At the r²SCAN level, a Ca₉In₄(101) slab in I4/m (t_film = 9.8 Å) shows a mean distance to the nearest neighbour of 3.182 Å, a distance between the film's outermost nuclei of 8.440 Å and a shortest distance between two atoms of 3.101 Å.